DFT results

Task: estimate the r2SCAN+rVV10 result for Gd-doped antipolar orthorhombic Pbca ZrO2 with 6.25% Gd on the cation sites and 1.56% charge-compensating O vacancies on the O sites (on a (001) polar-phase template at 0% epitaxial strain, in its own energetically favored orientation, one Zr30Gd2O63 quasirandom configuration) (remark: not checked against measurements).
Answer: energy above the polar Pca2_1 film -6.6 meV per formula unit